- O4 Ti1 V1 (Pca2$_{1}$, No. 29), Cr-on-vanadium substitution (Cr$_\text{V}$), dopant: Cr, 25%: PBEsol+DMFT largest local d moment surviving at long times in the paramagnet 2.884 Bohr magnetons, largest instantaneous d-electron local moment 3.045 Bohr magnetons
- Al5 Ga3 N4 P4 (Pm, No. 6), neutral missing N atom (VN) (next to 2 Al and 2 Ga), cell size N$_{atoms}$ = 32: r²SCAN calculated gap between the highest occupied and lowest unoccupied levels 0.000 eV
- double perovskite Sr$_{2}$AlTaO$_{6}$, As-on-O substitution (AsO), substituted fraction x = 1/24: GGA-PBEsol calculated largest spacing between adjacent energy levels near the Fermi level 2.015 eV, calculated gap between the highest occupied and lowest unoccupied levels 0.000 eV
- Au1 In4 Mg4 Pd3 Zr4 (P-43m, No. 215): GGA-PBEsol (remark: doubtful) density of electronic states g(E) within roughly 0.4 eV on either side of the Fermi level 0.419 states/eV per atom
- (110) As2 Cr1 surface (C2/m, No. 12), slab thickness = 8.8 Å: r²SCAN (remark: doubtful) ⟨d$_{NN}$⟩ 2.413 Å, slab thickness d between the centres of the outermost atoms 8.040 Å, shortest interatomic distance 2.376 Å
- (100) Au8 Sn1 Zn2 surface (C2/m, No. 12), slab thickness = 14.1 Å: GGA-PBEsol WF 4.8 eV
- Ca1 In1 Pd1 (P31m, No. 157), neutral missing Pd atom (VPd) (next to 3 Ca and 6 In), 27-atom supercell, elemental reference states: HSE (remark: doubtful: it includes the strain energy of another functional's geometry) E$_{form}$ 1.8 eV
- ordered Sn$_{0.4}$Ge$_{0.6}$ (Cm, No. 8): AM05 density of electronic states g(E) within roughly 0.4 eV on either side of the Fermi level 0.102 states/eV per atom
- Se4 Te1 Zr1 (P2/m, No. 10), two-dimensional structure, 2 layers thick: r²SCAN+D3(BJ) calculated smallest direct gap 1.130 eV
- Pt2 S6 Zr1 (C2/m, No. 12), two-dimensional structure, 2 layers thick: HSE06+D3 ⟨d$_{NN}$⟩ 2.397 Å, out-of-plane distance between the outermost atoms 8.752 Å, avg. interlayer spacing 5.810 Å
- B2 BeCu: HSE calculated band gap 0.0 eV
- Ta2VO6 (C2/m), Cl substituting for O (next to 1 Ta), 1 in 24: GGA-PBEsol (remark: doubtful) total magnetization of the cell 11 Bohr magnetons